When an O atom (neighbours Ga at 1.82 Å (which has 3 O), Zn at 1.98 Å (4 O), In at 2.14 Å (5 O); 2.84 Å from the defect) at an O vacancy (charge +1; the missing O was bonded to 1 In and 2 Ga; nearest metals Ga at 1.7 Å, In at 2.2 Å, Ga at 2.5 Å, Zn at 3.0 Å and Ga at 3.5 Å) in amorphous InGaZnO4 of low density (5.53 g/cm³) is calculated with r2SCAN meta-GGA (remark: not checked against measurements; a learned potential made the glass; it may ionize in a larger cell; this form is never the stable one in HSE06), the ¹⁷O isotropic hfcc is -32.5 MHz, the smallest-magnitude ¹⁷O A-tensor principal component is -19.9 MHz, the ¹⁷O hyperfine coupling A_yy (intermediate-magnitude principal value) is -20.2 MHz and the principal value of A(¹⁷O) with the largest magnitude is -57.4 MHz.